Task: estimate the r2SCAN result for a Si vacancy near the interface of SiO2 on 4H-SiC(11-20) (3.8 Å into the 4H-SiC from interface 2, at a site bonded to 4 C) (remark: one site in one model; the defect moves or rebonds away from this site; the same calculation in HSE06 missed its lab check).
Answer: U_eff = E(q+1) + E(q−1) − 2E(q) at q = +1 0.76 eV, U_eff = E(q+1) + E(q−1) − 2E(q) at q = 0 -0.44 eV and U_eff = E(q+1) + E(q−1) − 2E(q) at q = -1 0.71 eV

Task: estimate the HISS result for substitutional N on the O site in amorphous Ga-Zn-O (Ga:Zn = 2:1) (at an O site originally bonded to Ga at 1.85 Å, Ga at 1.90 Å, Ga at 1.90 Å) (remark: a learned potential made the glass; not checked against measurements, and a related check on crystals missed; a single hole may be bound too weakly; one site in one model).
Answer: effective Hubbard correlation energy U of the defect -0.37 eV

Task: estimate the r2SCAN result for N_O in amorphous In-Ga-Zn-O (In:Ga:Zn = 2:1:3) (at an O site originally bonded to In at 2.19 Å, In at 2.22 Å, In at 2.23 Å, In at 2.25 Å) (remark: a learned potential made the glass; not checked against measurements, and a related check on crystals missed; a single hole may be bound too weakly; one site in one model; includes a lasting rearrangement of the glass).
Answer: effective Hubbard correlation energy U of the defect 0.33 eV

Task: estimate the DD-PBE0 result for interstitial O in amorphous In-Zn oxide (In:Zn = 5:1) (at a site where it rests at charge 0 as a peroxide ion, with O bonded to In at 2.11 Å, In at 2.27 Å, and O bonded to Zn at 2.15 Å, In at 2.23 Å, In at 2.23 Å) (remark: a learned potential made the glass; not checked against measurements, and a related check on crystals missed; a single hole may be bound too weakly; one site in one model).
Answer: effective Hubbard correlation energy U of the defect -1.42 eV

Task: estimate the TASK result for an N vacancy near the interface of SiO2 on the polar faces of GaN (3.9 Å into the GaN from interface 1, the Ga face, (0001), of GaN against SiO2, at a site bonded to 4 Ga) (remark: one site in one model; the same calculation in HSE06 missed its lab check).
Answer: U_eff = E(q+1) + E(q−1) − 2E(q) at q = +1 2.47 eV and U_eff = E(q+1) + E(q−1) − 2E(q) at q = 0 -0.08 eV

Task: estimate the r2SCAN result for oxygen interstitial defect in amorphous In-Ga-Zn oxide of metal composition In:Ga:Zn = 3:2:1 (at a site where it rests at charge 0 as a peroxide ion, with O bonded to Ga at 1.93 Å, In at 2.28 Å, and O bonded to In at 2.25 Å) (remark: a learned potential made the glass; not checked against measurements, and a related check on crystals missed; a single hole may be bound too weakly; one site in one model; includes a lasting rearrangement of the glass; a lower form of another sort isn't counted).
Answer: effective Hubbard correlation energy U of the defect -1.41 eV

Q: What does r2SCAN give for nitrogen vacancy (V_N) in the vicinity of the Si3N4/Si(001) interface (4.3 Å into the amorphous Si3N4 from interface 2, at a site bonded to 3 Si) (remark: one site in one model; the same calculation in HSE06 missed its lab check)?
A: The U_eff = E(q+1) + E(q−1) − 2E(q) at q = 0 is 0.90 eV.

Task: estimate the r2SCAN result for oxygen interstitial defect in amorphous In-Ga-Zn oxide of metal composition In:Ga:Zn = 1:4:1 (at a site where it rests at charge 0 as a peroxide ion, with O bonded to Ga at 1.95 Å, Ga at 2.09 Å, and O bonded to Ga at 1.92 Å, Ga at 1.96 Å) (remark: a learned potential made the glass; not checked against measurements, and a related check on crystals missed; a single hole may be bound too weakly; one site in one model).
Answer: effective Hubbard correlation energy U of the defect -0.05 eV

Task: estimate the HSE06 (relaxed in HSE06) result for a peroxo defect of charge +2 arising from hole self-trapping in noncrystalline In-Ga oxide (In:Ga molar ratio 3:1) (on atoms within a few Å of an O site at the top of the valence band, originally bonded to In at 2.01 Å, In at 2.09 Å, In at 2.11 Å) (remark: a learned potential made the glass; not checked against measurements, and a related check on crystals missed; one site in one model).
Answer: effective Hubbard correlation energy U of the defect -0.75 eV

Task: estimate the HISS result for a +2 charged peroxide defect (self-trapped holes) in amorphous indium gallium zinc oxide (In:Ga:Zn = 4:1:1) (on atoms within a few Å of an O site at the top of the valence band, originally bonded to Zn at 2.01 Å, Zn at 2.02 Å, In at 2.13 Å, In at 2.27 Å) (remark: a learned potential made the glass; not checked against measurements, and a related check on crystals missed; a single hole may be bound too weakly; one site in one model).
Answer: effective Hubbard correlation energy U of the defect -1.40 eV

Q: What does HSE06 (relaxed in HSE06) give for N_O in amorphous In-Ga-Zn-O (In:Ga:Zn = 2:2:1) (at an O site originally bonded to Ga at 1.89 Å, In at 2.08 Å, In at 2.09 Å) (remark: a learned potential made the glass; not checked against measurements, and a related check on crystals missed; one site in one model)?
A: The effective Hubbard correlation energy U of the defect is -1.15 eV.

Q: What does DD-PBE0 give for N_O in a-InGaZnO4 (at an O site originally bonded to Ga at 1.89 Å, Zn at 2.07 Å, In at 2.13 Å, Zn at 2.15 Å) (remark: a learned potential made the glass; not checked against measurements, and a related check on crystals missed; a single hole may be bound too weakly; one site in one model)?
A: The effective Hubbard correlation energy U of the defect is 0.06 eV.